Computed values

| Formula | Symmetry | Theory | Magnetization M [μB/atom] | observed |
|---|---|---|---|---|
| Mn3Ni3SbP2 | #174 | r2SCAN meta-GGA | 1.16 | - |
| face-centered cubic Co | - | DFT (PBE) | 1.63 | saturation moment per atom = 1.7 μB (fcc, approximate value) |